Calculated properties

Neutral V$_{Ga}$ in ordered Ga$_{0.75}$Al$_{0.25}$N in P-43m (32-atom simulation cell) was studied in HSE06@PBE, where its theoretical widest gap near the Fermi level equals 1.379 eV, its theoretical gap between filled and empty levels equals 0.907 eV, its net spin moment of the cell equals 3 μB and its largest spin moment on one atom equals 0.226 μB. In the lab, Ga0.75Al0.25N (alloy, amorphous) shows an optical gap of 4.1 eV (film, from transmission cutoff near 300 nm, UV-visible transmission). The (100) surface of MoWSi4 in Cmmm (9.0 Å film) was studied in GGA-PBEsol, where its work function equals 4.37 eV. Within HSE06@PBE, ordered Cd$_{0.25}$Hg$_{0.25}$Zn$_{0.5}$S (11-20) in P3m1 (film 3.9 angstroms in thickness) is found to have an ionization energy of 6.86 eV. A freestanding sheet of BaPbSn$_{2}$F$_{8}$ was studied in GGA-PBE, where its electron affinity equals 1.67 eV.